DFT results

| Formula | Symmetry | Method | Remark | Energy of mixing from GaAlP2 and GaAlN2 in the P-4m2 structure [meV/atom] |
|---|---|---|---|---|
| AlGaNP | I2$_1$2$_1$2$_1$ | revTPSS | doubtful: it includes the strain energy of another functional's geometry | 134.1 |